{"formula": "rhombohedral GaAl5PAs5", "sg": "R3, rhombohedral", "case": "neutral As vacancy (site 1 of 3), periodic cell with 24 atoms", "xc": "BLYP", "remark": "doubtful", "total magnetic moment per cell [μ_B]": 0.400, "highest spin magnetic moment among all atomic sites [μ_B]": 0.081}
{"formula": "tetragonal CsKMg2Sb2", "sg": "P4mm, tetragonal", "case": "neutral Cu interstitial defect, 24-atom host supercell, chemical potentials taken from the elemental phases", "xc": "PBEsol+D3(BJ)", "remark": "doubtful: it includes the strain energy of another functional's geometry", "formation enthalpy [eV]": 2.40}
{"formula": "orthorhombic Ca2HfO4", "sg": "Pbam, orthorhombic", "case": "(100)-oriented surface, 8.5 Å thick layer", "xc": "DFT (LDA)", "remark": "doubtful: it includes the strain energy of another functional's geometry", "surface energy per unit area [J m⁻²]": 1.60}
{"formula": "SnPbGe4Si10", "sg": "Amm2", "xc": "SevenNet-0 (machine-learned potential)", "bulk elastic modulus [GPa]": 70}
{"formula": "trigonal CdGeTeO6", "sg": "P312, trigonal", "case": "neutral native Te interstitial, periodic cell with 27 atoms", "xc": "DFT (LDA)", "calculated largest energy gap near the Fermi level [eV]": 1.369, "calculated gap between the highest occupied and lowest unoccupied levels [eV]": 1.369}
{"formula": "rhombohedral Ga3N2P", "sg": "R3, rhombohedral", "case": "neutral O interstitial defect, 24-atom host supercell, chemical potentials taken from the elemental phases", "xc": "MACE-MPA-0 (machine-learned potential)", "formation enthalpy [eV]": -1.24}
{"formula": "Pd5AuAs", "sg": "P4/mmm", "case": "Zn substituting for Pd (11-fold site), 1 in 20", "xc": "hybrid DFT (HSE06)", "energy of substitution [eV]": -0.28}
{"formula": "rhombohedral Ta3WC3", "sg": "R3m, rhombohedral", "case": "(11-20)-oriented surface, 4.6 Å thick layer", "xc": "DFT (PBEsol)", "electronic DOS in a window of about ±0.2 eV centered on the Fermi energy [states/eV per atom]": 0.544}